First-principles data

## O₂PrRb (No. 166)
hybrid DFT (HSE06) results
remark: 4f levels left out
theoretical minimum direct band gap: 4.77 eV

## YRuGa3 (Pm-3m)
DFT (r2SCAN) results
ΔE_f: -0.63 eV per atom

## Cr₂Ni₂O₁₁Sr₄ (No. 12)
DFT (r2SCAN) results
largest atomic magnetic moment: 1.44 μ_B
μ_0M: 0.00 T
magnetic energy difference ΔE = E_other − E_FM (lowest-energy other order): -82 meV per magnetic atom

## Nb3Sb (Pm-3n)
DFT (r2SCAN) results
ΔE_f: -0.36 eV per atom

## hexagonal Pt₂Si
DFT (PBE) results
shear modulus μ: 29.5 GPa
Young's modulus E: 84 GPa

## KNH2 (P21/m), start: HSE06
GW (G₀W₀@HSE06) results
theoretical VBM–CBM gap: 5.45 eV

## CaFe₃Mn₃P₄ (No. 187)
DFT (PBE) results
net magnetic moment μ: 0.55 μB/atom

## AgBI4 (P-42c)
r²SCAN+rVV10 results
ΔE_f: -0.09 eV per atom